- amorphous HfO2 with 6.7 OH per square nanometre, following O-H* + MoO2Br2 → O-MoO2Br* + HBr, reaction MoO2Br* + H2 → MoHO2* + HBr, 1.19 nm² supercell: rev-vdW-DF2//r2SCAN+rVV10 (remark: not checked against measurements; one patch of a glass that a learned potential made) transition-state energy relative to the adsorbed state 1.12 eV, TS energy relative to separated reactants 1.01 eV, energy change of reaction from isolated reactants to adsorbed products 0.96 eV, ΔE, separated reactants → separated products 1.36 eV, desorption energy of the gaseous by-product 0.40 eV
- β-Si3N4(0001) with 6.0 OH and 6.0 NH per nm², carrying the product of O-H* + Ru(PhEt)(Et-chd) → O-Ru(PhEt)(Et-chd·H)*, reaction Ru(PhEt)(Et-chd·H)* + H2 → RuH(PhEt)* + Et-chd·H2, 1.50 nm² supercell: optB88-vdW//r2SCAN+rVV10 (remark: not checked against measurements; a lower path may exist; the slab has a lower form) transition-state energy relative to the adsorbed state 0.77 eV, TS energy relative to separated reactants 0.63 eV
- bare TiN(100), reaction TiBr4 → TiBr3* + Br*, 1.16 nm² cell: r2SCAN+rVV10 (remark: this method missed its lab check on barriers) transition-state energy relative to the adsorbed state 0.98 eV, TS energy relative to separated reactants -3.37 eV
- H/Si(110) (1 H on each first-layer Si), reaction Si3H8 → SiH(SiH3)2* + H* (opening one of the surface's Si-Si bonds), 1.25 nm² supercell: rev-vdW-DF2//r2SCAN+rVV10 (remark: r2SCAN+rVV10 missed its lab check on barriers) transition-state energy relative to the adsorbed state 2.40 eV, TS energy relative to separated reactants 2.04 eV
- OH-terminated α-cristobalite SiO2(101) (single silanols, 4.9 OH/nm²), reaction O-H* + Mo(PhEt)2 → O-Mo(PhEt)(PhEt·H)* (Mo(PhEt)2 = bis(ethylbenzene)molybdenum), 1.63 nm² supercell: r2SCAN+rVV10 (remark: this method missed its lab check on barriers; a lower path may exist) transition-state energy relative to the adsorbed state 1.40 eV, TS energy relative to separated reactants 0.38 eV
- bare (0001) face of ruthenium, reaction C12H28NSi* → CH2* + C11H26NSi* at a full inhibitor layer of (dimethylamino)dimethyl(octyl)silane (bound by SiMe2(nOct)(NMe2) → SiC12H28N* + ½ H2; 1.9 per nm²), 1.57 nm² supercell: rev-vdW-DF2//r2SCAN+rVV10 (remark: r2SCAN+rVV10 missed its lab check on layers' densities and losses; some of the layer's molecules broke further as it was packed; the reference surface relaxed to a lower form) ΔE‡ 0.27 eV